Calculated properties

- TmAgTe2 [P-421m]: r²SCAN bulk modulus 48 GPa